| compound | space group | method | result |
|---|---|---|---|
| tetragonal GdRu₄Si₃B | P4/nmm, No. 129 | GGA-PBE | highest magnetic moment on any atom 6.94 Bohr magnetons; μ0M 0.64 T; spin polarization ratio at the Fermi energy (absolute value) 3 %; energy of the lowest non-ferromagnetic order relative to the ferromagnetic state 1 meV per magnetic atom |
| tetragonal LiAgSe | P4/nmm, No. 129 | HSE | computed lowest direct bandgap 1.60 eV |